DFT results

a Si vacancy with added 3 H near the interface of nitrided SiO2 on 4H-SiC(11-20), 2.2 Å into the 4H-SiC from interface 1 by HSE (remark: one site in one model; the defect moves or rebonds away from this site; its depth differs with its charge; this method missed its lab check) -> isotropic C-13 hyperfine coupling of the atom with the most spin (charge state +2) 98.1 MHz